crystal  space group  case  theory  remark  result
hafnium iridium germanide (HfIrGe)  No. 187  -  optB88-vdW  -  DOS within ~0.2 eV of E_F 0.666 states/eV per atom; Fermi-surface average of v_F 4.206 10⁵ m/s
ScK2SbTe3S  No. 6  -  WC  -  calculated lowest direct band-gap energy E_dir 1.459 eV
TaFe4Pd intermetallic  No. 216  -  r2SCAN  -  mass density 10.80 g/cc; mean nearest-neighbour (NN) spacing 2.528 Å; unit-cell parameter a 6.798 Å; average Ta-site bond length (16 nearest neighbors) 2.848 Å
Cd4Se2STe  No. 6  -  PET-OMat-S+D3(BJ) (machine-learned potential)  -  formation energy -0.52 eV/atom
potassium iridium sulfide (KIrS2)  No. 194  -  PBEsol  -  direction-averaged hole mass m_h (harmonic mean) 0.923 m₀; arithmetic mean of the Voigt and Reuss shear moduli 41.17 GPa; aggregate Young's modulus Y (VRH) 104.8 GPa; C11 174.5 GPa; C12 65.80 GPa
calcium ruthenium phosphide (CaRu2P2)  No. 139  lattice parameters set to CaCo2P2 values  r²SCAN+rVV10  -  DOS within ~0.2 eV of E_F 0.329 states/eV per atom
GaIn3Se2S2  No. 160  biaxially strained by +1% in the (0001) plane  HSE06+D3(BJ)  -  calculated energy gap 1.28 eV
Y3Au2Ge  P4/mmm  -  r2SCAN  -  formation energy -0.87 eV/atom
Cd2BeSSe2  No. 156  -  r2SCAN  without LO-TO splitting  highest optical phonon frequency at Γ 356 cm-1
Cu3VSSe3  R3m  -  MN12-L  -  direction-averaged hole mass m_h (harmonic mean) 0.616 m₀
calcium tin sulfide (CaSn2S3)  No. 139  +0.5% strain applied along the [100] axis  PBEsol  -  cell length c 17.21 Å; mass density 4.408 g/cc; mean nearest-neighbour (NN) spacing 2.826 Å; minimum first-shell distance around Ca 2.816 Å; longest Ca–X distance (X = first-shell neighbor) 2.860 Å; average transverse strain -0.148 %
CdZn2Te3  Cc  -1.5% biaxial strain in the (001) plane  PBEsol  -  E_strained − E_unstrained 3.996 meV/atom; mean in-plane stress σ_∥ (positive = tensile) -1.455 GPa